{"formula": "KIrTe2", "sg": "R-3m", "xc": "r²SCAN+rVV10", "E_f [eV/atom]": -0.62}
{"formula": "cubic AlCu3Li7Ge4", "sg": "#215", "case": "(100) face", "xc": "r²SCAN+rVV10", "work function [eV]": 3.53}
{"formula": "Cd3Te2S", "sg": "P3m1", "xc": "r²SCAN+rVV10", "net magnetic moment μ [μ_B/atom]": 0.00}
{"formula": "monoclinic ZnHgCu2Br6", "sg": "#5", "xc": "r²SCAN+rVV10", "incompressibility [GPa]": 25}